Computed values

Task: estimate the DFT (PBEsol) result for lanthanum- and scandium-doped Pca2_1 HfO2 with the two dopants on 3.12% and 3.12% of the cation sites respectively and 1.56% of the O sites vacant for charge compensation (zero stress, one Hf30LaScO63 SQS supercell, best unconstrained minimum-energy path found for switching 32 f.u.) (remark: not checked against measurements).
Answer: switching barrier 49.1 meV per formula unit

Q: What does r2SCAN+rVV10 give for Sr-substituted polar orthorhombic HfO2 with Sr on 3.12% of cation sites and 1.56% of the O sites vacant to compensate it (-1% biaxially strained (001) film, disorder represented by a single Hf31SrO63 SQS, concerted polarization flip, polar and spacer layers exchanging roles) (remark: not checked against measurements)?
A: The switching barrier is 85.0 meV per formula unit, the energy of the reversed state relative to the start, with the dopants left in place is 25.7 meV per formula unit and the spontaneous polarization (half the charge switched along c) is 52.8 μC/cm².

Task: estimate the r2SCAN+rVV10 result for Ca and Ti co-doped wurtzite GaN (4.17% and 4.17% of cation sites, respectively) (zero stress, one Ga44Ca2Ti2N48 SQS supercell, best unconstrained minimum-energy path found for switching 48 f.u.) (remark: not checked against measurements).
Answer: switching barrier 108.1 meV per formula unit

Task: estimate the r2SCAN+rVV10 result for wurtzite AlN with Zn on 8.33% of the cation sites and O on 8.33% of the anion sites (stress-free, one quasi-random Al44Zn4N44O4 cell, uniform polarization reversal through the layered hexagonal structure) (remark: not checked against measurements).
Answer: switching barrier 225.7 meV per formula unit and energy of the reversed state relative to the start, with the dopants left in place 8.5 meV per formula unit

Task: estimate the HSE06 on r2SCAN+rVV10 geometries result for the polar Pca2₁ phase of HfO2 with 3.12 cat.% La and 3.12 cat.% Ta (zero stress, single Hf30LaTaO64 SQS, homogeneous polarization switching via Pbcm, O ions crossing the cation planes) (remark: not checked against measurements).
Answer: switching barrier 190.3 meV per formula unit

Q: What does r2SCAN meta-GGA give for O-deficient orthorhombic Pca2_1 ZrO2 with uncompensated vacancies on 1.56% of the O sites (stress-free Zr32O63 supercell, uniform polarization switching with interchange of the polar and nonpolar layers) (remark: not checked against measurements)?
A: The switching barrier is 40.0 meV per formula unit, the energy of the reversed state relative to the start, with the dopants left in place is 7.9 meV per formula unit and the spontaneous polarization (half the charge switched along c) is 52.4 μC/cm².

Task: estimate the DFT-LDA result for Al-substituted polar orthorhombic ZrO2 with Al on 6.25% of cation sites and 1.56% of the O sites vacant to compensate it ((001) layer, 0% biaxial strain, one quasi-random Zr30Al2O63 structure, lowest polarization-inversion path found with no constraint on the path, 32 formula units) (remark: not checked against measurements).
Answer: switching barrier 22.3 meV per formula unit

Task: estimate the DFT (PBEsol) result for Y-doped wurtzite Al0.83Sc0.17N with Y on 12.5% of cation sites (stress-free, single Al34Sc8Y6N48 special quasirandom structure, collective polarization reversal through the hexagonal-BN-like intermediate) (remark: not checked against measurements).
Answer: switching barrier 104.7 meV per formula unit and energy of the reversed state relative to the start, with the dopants left in place -0.7 meV per formula unit

Task: estimate the HSE06 on r2SCAN+rVV10 geometries result for wurtzite AlN with Sc on 41.7% of the cation sites ((0001) film at -3% biaxial strain, one quasi-random Al28Sc20N48 cell, uniform polarization reversal through the layered hexagonal structure) (remark: not checked against measurements).
Answer: switching barrier 394.6 meV per formula unit

Q: What does HSE06 on r2SCAN+rVV10 geometries give for polar orthorhombic (Pca21) HfO2 with Y on 12.5% of the cation sites and Ta on 12.5% of the cation sites (stress-free, one quasi-random Hf24Y4Ta4O64 cell, uniform polarization reversal through the tetragonal structure) (remark: not checked against measurements)?
A: The switching barrier is 53.3 meV per formula unit.

Task: estimate the DFT-LDA result for Ca and Si co-doped wurtzite AlN (8.33% and 8.33% of cation sites, respectively) ((0001) layer, +2% biaxial strain, one quasi-random Al40Ca4Si4N48 structure, lowest polarization-inversion path found with no constraint on the path, 48 formula units) (remark: not checked against measurements).
Answer: switching barrier 71.9 meV per formula unit

Task: estimate the r2SCAN+rVV10 result for B-doped wurtzite AlN with B on 20.8% of cation sites (zero stress, one Al38B10N48 SQS supercell, best unconstrained minimum-energy path found for switching 48 f.u.) (remark: not checked against measurements).
Answer: switching barrier 87.9 meV per formula unit